amorphous form of InGaZnO4, O atom (bonded to 4 Zn at 1.96 to 2.00 Å), melt-quench model no. 8, without defects | HSE06 on r²SCAN geometries (remark: such values missed their lab check; a learned potential made the glass) | C_Q (e²qQ/h) of ¹⁷O: 1.69 MHz
amorphous In-Ga-Zn oxide (In:Ga:Zn = 3:1:2), O atom (bonded to 2 In and 1 Ga; 2.89 Å from the defect) at interstitial H (charge +1; as a hydroxyl; nearest metals Zn at 2.4 Å, In at 2.5 Å, In at 2.7 Å, Ga at 3.0 Å and In at 3.0 Å) | r²SCAN (remark: such values missed their lab check; a learned potential made the glass; the sign means little, as η is near 1) | C_Q (e²qQ/h) of ¹⁷O: 5.28 MHz | asymmetry ηQ of the quadrupole coupling tensor: 0.91
amorphous mixed oxide of indium, gallium and zinc in the atomic proportions 1:1:2, O atom (bonded to 4 In; 2.88 Å from the defect) at an O vacancy (charge 0; the missing O was bonded to 2 In and 2 Zn; nearest metals Zn at 1.7 Å, In at 2.0 Å, In at 2.1 Å, Zn at 2.4 Å and In at 3.2 Å) | r²SCAN (remark: such values missed their lab check; a learned potential made the glass) | C_Q (e²qQ/h) of ¹⁷O: 5.27 MHz | asymmetry ηQ of the quadrupole coupling tensor: 0.60
amorphous form of In2O3, O atom (bonded to 3 In at 2.05 to 2.25 Å), melt-quench model no. 4, without defects | LAK on r²SCAN geometries (remark: such values missed their lab check; a learned potential made the glass) | C_Q (e²qQ/h) of ¹⁷O: 3.69 MHz
amorphous oxide of In and Ga in the atomic ratio 3:1, O atom (bonded to 4 In; to 3 In without the defect; 3.98 Å from the defect) at an O vacancy (charge +2; the missing O was bonded to 4 In; nearest metals In at 2.0 Å, In at 2.2 Å, In at 2.3 Å, In at 3.0 Å and Ga at 3.2 Å) | HSE06 on r²SCAN geometries (remark: such values missed their lab check; a learned potential made the glass) | C_Q (e²qQ/h) of ¹⁷O: 3.82 MHz
amorphous mixed oxide of indium, gallium and zinc in the atomic proportions 4:2:3, O atom (bonded to 2 In and 1 Ga; 2.70 Å from the defect) at interstitial H (charge -1; as a hydroxyl; nearest metals In at 2.6 Å, In at 2.7 Å, In at 2.8 Å, In at 2.8 Å and Zn at 3.1 Å) | LAK on r²SCAN geometries (remark: such values missed their lab check; a learned potential made the glass; it may ionize in a larger cell; metals trap two of the electrons, and in HSE06 such forms are almost never as stable as charge +1; includes a lasting rearrangement of the glass) | C_Q (e²qQ/h) of ¹⁷O: 4.75 MHz
amorphous In-Ga oxide (In:Ga = 2:1), O atom (bonded to 1 In and 2 Ga at 1.89 to 2.18 Å), defect-free, quenched sample 1 | r²SCAN with semicore states (remark: such values missed their lab check; a learned potential made the glass) | C_Q (e²qQ/h) of ¹⁷O: 5.82 MHz
amorphous oxide of In and Zn in the atomic ratio 1:2, O atom (bonded to 1 In and 2 Zn; 1.64 Å from the defect) at an O vacancy holding two H (charge +2; as one H on metal and a hydroxyl; the missing O was bonded to 2 In and 2 Zn; nearest metals Zn at 2.0 Å, In at 2.1 Å, In at 2.6 Å, Zn at 3.0 Å and Zn at 3.0 Å) | LAK on r²SCAN geometries (remark: such values missed their lab check; a learned potential made the glass; the sign means little, as η is near 1) | C_Q (e²qQ/h) of ¹⁷O: -2.61 MHz
amorphous mixed oxide of indium, gallium and zinc in the atomic proportions 1:3:2, O atom (bonded to 1 Ga and 3 Zn; to 1 Ga and 2 Zn without the defect; 2.69 Å from the defect) at an O vacancy (charge 0; the missing O was bonded to 1 In, 1 Ga and 1 Zn; nearest metals Zn at 1.5 Å, Ga at 1.6 Å, In at 2.5 Å, Ga at 3.1 Å and Ga at 3.1 Å) | LAK on r²SCAN geometries (remark: such values missed their lab check; a learned potential made the glass) | C_Q (e²qQ/h) of ¹⁷O: 3.24 MHz
amorphous mixed oxide of indium, gallium and zinc in the atomic proportions 4:1:1, O atom (bonded to 2 In and 1 Ga; to 2 In, 1 Ga and 1 Zn without the defect; 3.39 Å from the defect) at an O vacancy holding one H (charge +1; as H on metal; the missing O was bonded to 3 In and 1 Ga; nearest metals In at 2.2 Å, In at 2.3 Å, Zn at 2.8 Å, In at 2.8 Å and Ga at 3.3 Å) | HSE06 on r²SCAN geometries (remark: such values missed their lab check; a learned potential made the glass) | C_Q (e²qQ/h) of ¹⁷O: 4.36 MHz
amorphous oxide of In and Ga in the atomic ratio 1:2, O atom (bonded to 1 In and 2 Ga at 1.90 to 2.15 Å), melt-quench model no. 2, without defects | r²SCAN with semicore states (remark: such values missed their lab check; a learned potential made the glass) | C_Q (e²qQ/h) of ¹⁷O: 3.24 MHz
amorphous In-Ga-Zn oxide (In:Ga:Zn = 1:2:1), O atom (bonded to 1 In and 3 Ga; to 2 In and 2 Ga without the defect; 2.12 Å from the defect) at an O vacancy (charge 0; the missing O was bonded to 1 In and 2 Ga; nearest metals In at 1.6 Å, Ga at 1.7 Å, Ga at 2.1 Å, Ga at 3.5 Å and Ga at 3.7 Å) | r²SCAN (remark: such values missed their lab check; a learned potential made the glass) | C_Q (e²qQ/h) of ¹⁷O: 2.60 MHz | asymmetry ηQ of the quadrupole coupling tensor: 0.58
amorphous In-Ga-Zn oxide (In:Ga:Zn = 2:1:1), O atom (bonded to 2 In and 1 Ga; 2.64 Å from the defect) at an O vacancy holding one H (charge +1; as H on metal; the missing O was bonded to 2 Ga and 1 Zn; nearest metals Ga at 1.9 Å, Zn at 1.9 Å, Ga at 2.4 Å, Ga at 2.4 Å and Ga at 3.4 Å) | LAK on r²SCAN geometries (remark: such values missed their lab check; a learned potential made the glass) | C_Q (e²qQ/h) of ¹⁷O: 2.69 MHz
amorphous oxide of In and Zn in the atomic ratio 1:3, O atom (neighbours Zn at 1.93 Å (which has 4 O), Zn at 2.03 Å (4 O), Zn at 2.11 Å (4 O), In at 2.15 Å (5 O); 2.37 Å from the defect) at an O vacancy holding one H (charge -1; as H on metal; the missing O was bonded to 1 In and 3 Zn; nearest metals Zn at 1.5 Å, Zn at 2.0 Å, Zn at 2.1 Å, In at 2.1 Å and In at 3.5 Å) | HSE06 on r²SCAN geometries (remark: such values missed their lab check; a learned potential made the glass; it may ionize in a larger cell; metals trap two of the electrons, and in HSE06 such forms are almost never as stable as charge +1; the sign means little, as η is near 1) | C_Q (e²qQ/h) of ¹⁷O: -2.82 MHz | asymmetry ηQ of the quadrupole coupling tensor: 0.98
amorphous mixed oxide of indium, gallium and zinc in the atomic proportions 3:1:1, O atom (bonded to 2 In and 1 Zn; 2.79 Å from the defect) at an O vacancy (charge +2; the missing O was bonded to 3 In; nearest metals In at 2.1 Å, In at 2.2 Å, In at 2.3 Å, In at 3.2 Å and In at 3.3 Å) | r²SCAN (remark: such values missed their lab check; a learned potential made the glass) | C_Q (e²qQ/h) of ¹⁷O: -5.33 MHz | asymmetry ηQ of the quadrupole coupling tensor: 0.70
amorphous mixed oxide of indium, gallium and zinc in the atomic proportions 10:1:1, O atom (bonded to 4 In; 2.84 Å from the defect) at an O vacancy holding one H (charge -1; as H on metal; the missing O was bonded to 4 In; nearest metals In at 1.7 Å, In at 1.9 Å, In at 2.2 Å, In at 3.1 Å and In at 3.7 Å) | HSE06 on r²SCAN geometries (remark: such values missed their lab check; a learned potential made the glass; it may ionize in a larger cell; metals trap two of the electrons, and in HSE06 such forms are almost never as stable as charge +1) | C_Q (e²qQ/h) of ¹⁷O: -1.48 MHz
amorphous In-Zn oxide (In:Zn = 2:1), O atom (bonded to 3 In; 3.79 Å from the defect) at interstitial H (charge -1; as a hydroxyl; nearest metals Zn at 2.3 Å, Zn at 2.5 Å, In at 2.7 Å, In at 2.9 Å and In at 2.9 Å) | r²SCAN (remark: such values missed their lab check; a learned potential made the glass; it may ionize in a larger cell; metals trap two of the electrons, and in HSE06 such forms are almost never as stable as charge +1; includes a lasting rearrangement of the glass) | C_Q (e²qQ/h) of ¹⁷O: 3.96 MHz | asymmetry ηQ of the quadrupole coupling tensor: 0.60
amorphous mixed oxide of indium, gallium and zinc in the atomic proportions 5:1:3, O atom (bonded to 1 In, 1 Ga and 1 Zn at 1.85 to 2.10 Å), melt-quench model no. 4, without defects | r²SCAN with semicore states (remark: such values missed their lab check; a learned potential made the glass) | C_Q (e²qQ/h) of ¹⁷O: 4.65 MHz
amorphous In-Ga-Zn oxide (In:Ga:Zn = 5:1:6), O atom (bonded to 2 In and 2 Zn; 2.84 Å from the defect) at an O vacancy holding two H (charge +2; as one H on metal and a hydroxyl; the missing O was bonded to 3 In; nearest metals In at 2.0 Å, In at 2.3 Å, In at 2.6 Å, In at 2.9 Å and In at 3.3 Å) | HSE06 on r²SCAN geometries (remark: such values missed their lab check; a learned potential made the glass) | C_Q (e²qQ/h) of ¹⁷O: -1.94 MHz
amorphous mixed oxide of indium, gallium and zinc in the atomic proportions 2:1:3, O atom (bonded to 2 In and 2 Zn; 1.81 Å from the defect) at interstitial H (charge +1; as a hydroxyl; nearest metals Zn at 2.3 Å, In at 2.3 Å, Zn at 2.4 Å, Ga at 2.7 Å and Zn at 3.0 Å) | LAK on r²SCAN geometries (remark: such values missed their lab check; a learned potential made the glass) | C_Q (e²qQ/h) of ¹⁷O: -2.41 MHz
amorphous oxide of Ga and Zn in the atomic ratio 1:1, O atom (bonded to 2 Ga at 1.80 to 1.81 Å), melt-quench model no. 1, without defects | LAK on r²SCAN geometries (remark: such values missed their lab check; a learned potential made the glass; the sign means little, as η is near 1) | C_Q (e²qQ/h) of ¹⁷O: 3.94 MHz
amorphous mixed oxide of indium, gallium and zinc in the atomic proportions 1:1:4, O atom (bonded to 4 Zn at 1.93 to 2.13 Å), melt-quench model no. 2, without defects | r²SCAN (remark: such values missed their lab check; a learned potential made the glass) | C_Q (e²qQ/h) of ¹⁷O: -2.13 MHz | asymmetry ηQ of the quadrupole coupling tensor: 0.79
amorphous mixed oxide of indium, gallium and zinc in the atomic proportions 2:1:2, O atom (bonded to 3 In at 2.07 to 2.20 Å), melt-quench model no. 1, without defects | HSE06 on r²SCAN geometries (remark: such values missed their lab check; a learned potential made the glass) | C_Q (e²qQ/h) of ¹⁷O: 4.56 MHz
amorphous In-Zn oxide (In:Zn = 5:1), O atom (bonded to 3 In and 1 Zn at 2.05 to 2.30 Å), defect-free, quenched sample 1 | r²SCAN with semicore states (remark: such values missed their lab check; a learned potential made the glass) | C_Q (e²qQ/h) of ¹⁷O: 2.90 MHz